Calculations on SnGe3 [P-4m2] with GFN1-xTB (tight binding) yield a volume of 26.1 Å³ per atom. Calculations on ordered ZnS0.5Se0.5 [#115] (+0.8% biaxial strain in the (110) plane) with Stillinger-Weber (force field) yield a volume of 21.6 Å³ per atom. With GGA-PBEsol, we obtain for the Ni-Au compound Ni7Au [#225] (on the lattice of CuNi7) an elastic constant C44 of 165.2 GPa, a largest spin moment on one atom of 0.687 μB, a Poisson's ratio (Hill average) of 0.334, a longitudinal speed of sound in a polycrystal of 6.202 km/s, a transverse speed of sound in a polycrystal of 3.093 km/s and an elastic Debye temperature of 472.3 K. Calculations on TiGeSi [#15] (+1.6% biaxial strain in the (001) plane) with GGA-PBE yield a density of states within about 0.2 eV of the Fermi level of 0.356 states/eV per atom. With PET-OMat-S (machine-learned potential), we obtain for the gold silver antimonide Au4Ag5Sb3 [#156] a lowest optical phonon at the zone centre (negative if imaginary) of 11.43 cm⁻¹. With HSE06@PBE, we obtain for the strontium gallium arsenide Sr6GaAs5 [#193] a calculated band gap of 1.16 eV. With rSCAN, we obtain for the Mo-Al compound MoAl [#65] (+1.5% uniaxial strain along [100]) (remark: doubtful) a mean Fermi velocity of 6.412 10⁵ m/s. With WC, we obtain for the titanium oxide TiO2 [#136] (on the lattice of HfO2) a calculated band gap of 1.55 eV. Experiment gives unstrained TiO2 (rutile, P42/mnm) a band gap of 3.05 eV (crystalline). Calculations on the tin sulfide SnS2 [#227] (-1% uniaxial strain along [110]) with revTPSS yield a volume of 23.3 Å³ per atom. With GGA-PBEsol, we obtain for the zinc indium selenide ZnIn2Se4 [#82] (+1.5% biaxial strain in the (001) plane) a lowest optical phonon at the zone centre (negative if imaginary) of 65.49 cm⁻¹. With HSE06@PBE, we obtain for In2AlP2As [P3m1] (-1.5% biaxial strain in the (0001) plane) a calculated band gap of 1.58 eV. Calculations on EuCd4Zn [P-62m] with PBE+U yield a net magnetic moment of 1.21 μB per atom.